Computed values

Within r²SCAN+rVV10, CoCp2 adsorbed on Si(100)-(2×1), with one F on each dimer atom (molecular adsorbate, areal density 0.85 nm⁻²) (remark: the gap nearly closes, so it's sensitive to the cell and method) is found to have a shortest nonbonded Co···F distance between adsorbate Co and surface F of 3.51 angstrom, a maximum change in Co–C bond length upon adsorption of -0.068 angstrom and a largest change in C-C bond length on adsorption of 0.015 angstrom.